Computed values

amorphous SiO2 with 4.1 OH per 100 Å² of surface, butanethiol adsorbed, 1.45 nm² slab cell, gas phase at 10 Pa / transition-state theory on optB88-vdW//r²SCAN+rVV10 (remark: not checked against measurements; one patch of a glass that a learned potential made; the slab has a lower form) / log10 of the fractional coverage of physisorbed or chemisorbed intact molecules in equilibrium with the gas at 250 °C, not counting reactions -3.2